A (100)-oriented surface of GaAl4As5 (Imm2) (8.1 Å thin film) was studied in HSE06@PBE, where its ionization potential (IP) equals 5.7 eV.

A (10-10)-oriented surface of mercury sulfide (P63mc) (7.2 Å thin film) was studied in GGA-PBE, where its ionization potential (IP) equals 5.0 eV. Measurements on HgS (phase not stated) find an ionisation energy of 5.9 eV (photoelectric threshold).